DFT results

RPBE on rescaled PBEsol geometries gives a kink in the [011]-directed step bounding the (100) terrace of Ir [Fm-3m] (unreconstructed, from the vicinal (29 -5 3) surface with kinks 10.8 Å apart and terraces 9.8 Å wide) (remark: the same calculation in r2SCAN+rVV10 missed its lab check) an E_kink of 239 meV, an average thermal kink spacing estimated at 25 °C for non-interacting kinks of 1500 nm, an average thermal kink spacing estimated at 200 °C for non-interacting kinks of 48 nm and an average thermal kink spacing estimated at 400 °C for non-interacting kinks of 8.7 nm.
RPBE on rescaled PBEsol geometries gives a kink in the [011]-directed step bounding the (100) terrace of Rh [Fm-3m] (unreconstructed, from the vicinal (11 -2 1) surface with kinks 8.0 Å apart and terraces 9.8 Å wide) (remark: the same calculation in r2SCAN+rVV10 missed its lab check; not converged with the slab's thickness or the k-mesh) an E_kink of 172 meV, an average thermal kink spacing estimated at 25 °C for non-interacting kinks of 110 nm, an average thermal kink spacing estimated at 200 °C for non-interacting kinks of 9.4 nm and an average thermal kink spacing estimated at 400 °C for non-interacting kinks of 2.9 nm.